DFT results

crystal & symmetry & case & functional & remark & distance from the Be atom to its nearest neighbour, Te (charge -1) [Å] & displacement of the Be atom from the lattice site (charge -1) [Å] \\
\hline
BiSbTe3 & P2/m & Be on Bi's site, an ordered alloy & DFT-HSE06 & - & 2.39 & 1.09 \\
2H-MoTe2 & P63/mmc & Be on Mo's site & r²SCAN+rVV10 & this charge state isn't settled & 2.54 & 1.34 \\